At the ωB97X-D3(BJ) level, gaseous Ru(PF3)4⁻ (doublet, anion of: tetrakis(trifluorophosphine)ruthenium) shows a shortest center-to-ligand Ru-P distance of 2.129 Å, a largest Ru–P separation between centre and ligand of 2.172 Å, a smallest P–Ru–P bond angle of 96 deg and a widest P–Ru–P angle of 119 deg.

According to PBE0-D3(BJ), gaseous RuH2(PF3)4 has a shortest bond length from the central Ru to a ligand P atom of 2.212 Å, a longest Ru-P bond length from the central atom to a ligand of 2.241 Å, a Ru-H bond length (central atom to ligand) of 1.634 Å, a central-atom Ru partial charge, IAO scheme of -0.14 e and a Bader charge of the central Ru atom of 0.10 e.